[HSE] C interstitial near the SiO2/4H-SiC(1-100) interface, in amorphous SiO2, 5.7 Å from interface 1, coordinated by 1 O and 1 Si in charge state +2 and by 1 O and 2 Si in charge state -2 (remark: one site in one model): integrated spin density in charge state -1 = 1 Bohr magnetons, shortest bond distance from the C atom, to a neighbouring O, charge state -1 = 1.333 Å, q_IAO(C), charge state -1 = -0.50 e, maximum on-site spin moment from Hirshfeld partitioning, on C, charge state -1 = 0.49 Bohr magnetons